First-principles data

Within r²SCAN+rVV10, with independent particles, half-Heusler BiIrHf is found to have a film's extinction coefficient k at 193 nm of 3.20, a film's refractive index n at 193 nm of 2.04 and a thickness for an optical density of 3 at 193 nm of 32 nm.
Within r2SCAN, rhombohedral ordered Rb1.5K0.5LiFeF6 (R3m) is found to have a share of the positive part of the expansion at 300 K that modes with a negative Grüneisen parameter cancel, by r2SCAN of 0.00 %.
Within r2SCAN, cubic TcTa (Pm-3m) is found to have a ratio of the second-greatest to the greatest of the three principal plasma energies of 1, a share of sunlight that a flat surface absorbs of 43 %, a transmittance of daylight through a film 10 nm thick of 8 %, a plasmonic quality −ε1/ε2 at 633 nm of 0.00, a reflectance at 633 nm of 59 % and a contrast of the reflectance between polarisations at 633 nm of 0 points.
Within r2SCAN, trigonal Hf2CN4 (P-3m1) is found to have a density of 8.20 g/cm³, an energy above competing phases of -41 meV/atom and a cohesive energy of 6.94 eV/atom.
rhombohedral Be4HgTe4Se (R3m) was studied in r2SCAN, where its bulk modulus equals 57 GPa.
Within r²SCAN+rVV10, a (110) slab of monoclinic NaGeNbO5 (Cc) is found to have a surface energy of 1.09 J/m².
The (112) surface of MnCuAs (Pnma) was studied in r2SCAN, where its surface energy equals 0.81 J/m².
trigonal AlHg2RbTe4 (P3121) was studied in r2SCAN, where its magnetic moment equals 0.00 μB per atom.
trigonal CdCl2O8 (P-3) was studied in optB86b-vdW, where its theoretical band gap equals 4.04 eV.
hexagonal Ag2Pd3Sr (P6/mmm) was studied in r2SCAN, where its magnetic moment equals 0.00 μB per atom.
tetragonal ScHS (I41md) was studied in HSE06, where its theoretical least direct gap equals 2.85 eV.
Within r2SCAN, tetragonal IrYCa4 (I4/m) is found to have a formation energy of -0.28 eV per atom.
Within r2SCAN, cubic CrAcO3 (Pm-3m) is found to have a density of 8.91 g/cm³ and a cohesive energy of 6.28 eV/atom.
cubic Bi3Pb (Im-3m) was studied in r²SCAN+rVV10, where its formation energy equals 0.06 eV per atom.
A (110) slab of cubic InY3N (Pm-3m) was studied in r2SCAN, where its surface energy equals 1.46 J/m².
monoclinic Ti2GaNi4Li5O12 (C2) was studied in PBEsol, harmonic, where its lowest optical phonon at Γ (negative if imaginary) by PBEsol equals 117 cm⁻¹, its highest phonon at Γ without the LO shift by PBEsol equals 663 cm⁻¹, its lowest phonon among the waves that double the cell (negative if imaginary) by PBEsol equals 66 cm⁻¹, its most imaginary phonon (negative, or 0 if there is none) by PBEsol equals 0 cm⁻¹, its top of the phonon spectrum by PBEsol equals 664 cm⁻¹ and its mean phonon frequency by PBEsol equals 349 cm⁻¹.
Within r2SCAN, Sc3GaZr3O12 (R3) is found to have a density of 5.17 g/cm³, an energy above competing phases of 17 meV/atom and a cohesive energy of 7.03 eV/atom.
Within HSE06+D3, GaS (R3m) is found to have a theoretical least direct gap of 2.71 eV, a density of 4.06 g/cm³ and an energy above competing phases of -86 meV/atom. When GaS (hexagonal layered, P63/mmc) is measured, the smallest direct gap is 3.1 eV. When GaS (hexagonal, P63/mmc) is measured, the density is 3.75 g/cm³.
ZnTe2 (Pa-3) (temperature: 600, bands: hse06, carriers: electrons, doping: 19) was studied in r²SCAN's bands fitted to HSE06's (with spin-orbit coupling), where its band gap of the bands used, in HSE06 with spin-orbit coupling equals 0.83 eV.
trigonal HgSi4C4 (P3m1) was studied in r2SCAN, where its density equals 5.61 g/cm³ and its cohesive energy equals 5.63 eV/atom.
tetragonal ordered Hf0.875Ti0.125O2 (P-42m) was studied in r2SCAN, where its density equals 9.82 g/cm³ and its cohesive energy equals 7.64 eV/atom.
Within Boltzmann transport with scattering in proportion to the density of states (r²SCAN's bands fitted to HSE06's, with spin-orbit coupling), trigonal NiSiO4 (P-3m1) (temperature: 600, bands: hse06, doping: 21) is found to have a Seebeck coefficient with 10²¹ electrons per cm³ at 600 K, with scattering in proportion to the density of states of -150 μV/K and a Seebeck coefficient with 10²¹ holes per cm³ at 600 K, with scattering in proportion to the density of states of 92 μV/K.
Within r²SCAN+rVV10, hexagonal K2Se2 (P-62m) is found to have a bulk modulus of 19 GPa.
rhombohedral Th3O4S (R-3m) was studied in r²SCAN+rVV10, where its volume equals 16.9 Å³ per atom.